Computed values

Compound, Space group, Case, Method, Result, experiment
CdZnSeS, R3m, -, DFT (r2SCAN), shallow-acceptor binding energy (hydrogenic effective-mass model) 136.7 meV; effective Bohr radius of a hydrogenic acceptor 5.3 angstrom; hydrogenic donor binding energy 20.8 meV; donor Bohr radius 34.8 angstrom; static dielectric constant for point-charge screening 9.9, -
TiMoC2 (20-21) surface, P6_3/mmc, -, DFT (r2SCAN), surface energy σ 2.96 J m⁻², -
TaW3N6, P-31m, -, DFT (r2SCAN), ρ_calc 11.76 g/cm3; cohesion energy 6.48 eV atom⁻¹; N(EF) 0.161 per eV per atom, -
HgBe2Te3, I-4m2, -, r2SCAN+rVV10, modulus of elasticity in shear 27 GPa; modulus of elasticity 70 GPa, -
BaSr4O5, R-3m, -, r2SCAN+rVV10, enthalpy of formation -2.99 eV atom⁻¹, -
Cr2TeO6, P42/mnm, -, hybrid DFT (HSE06), maximum atomic magnetic moment μ_max 2.42 Bohr magnetons; magnetization 0.00 T; min(E_non-FM) − EFM -24 meV per magnetic atom, "ordered moment = 2.45 μB (for Cr, 4.2 K)"
Sr16Hf15TeO48, P1, elements: Sr and Te, DFT (r2SCAN), lowest E_f(Sr_Te + Te_Sr) 1.89 eV, -
Gd12Ga4O23, Pm, -, DFT (r2SCAN), modulus of elasticity in shear 59 GPa; modulus of elasticity 155 GPa, -
ZnGaON, R3m, -, r2SCAN+rVV10, calculated E_gap 1.54 eV, -
ordered CuIn0.5Ga0.5S2, I-42m, -, hybrid DFT (HSE06), calculated E_gap 1.43 eV, -
La4YON4 (001) surface, C2/m, -, DFT-PBEsol, surface energy σ 0.89 J m⁻², -
KHf2S4, Pmmn, -, DFT (r2SCAN), net spin moment 0.00 μ_B/atom, -